r2SCAN+D3(BJ) predicts that Ba₂Ge₂As₃P (space group C2) (remark: doubtful: it includes the strain energy of another functional's geometry) has a mixing enthalpy with respect to I-42d BaGeP₂ and I-42d BaGeAs₂ of 1.511 meV atom⁻¹.
r2SCAN+D3(BJ) gives Ba₂Ge₂AsP₃ (space group C2) (remark: doubtful: it includes the strain energy of another functional's geometry) a mixing enthalpy with respect to I-42d BaGeP₂ and I-42d BaGeAs₂ of 1.847 meV atom⁻¹.